Calculated properties

Ag2ScLi2(110) (C2/m, No. 12), 10.4-Å-thick slab | GGA-PBEsol | work function φ: 2.8 eV
LiC6(10-10) (P6/mmm, No. 191), 11.2-Å-thick slab | optB88-vdW | work function φ: 5.8 eV
β-tin silicon(110) (I4_1/amd, No. 141), 21.9-Å-thick slab | GGA-PBEsol | work function φ: 4.8 eV [experiment: Si (Fd-3m): work function = 4.7 eV (single crystal, (110) face, clean reconstructed surface)]
hcp Cu (P63/mmc), (0001) surface, 4.2 Å film | GGA-PBE | work function φ: 4.8 eV [experiment: Cu (phase not stated): work function = 4.59 eV (one particular crystal face)]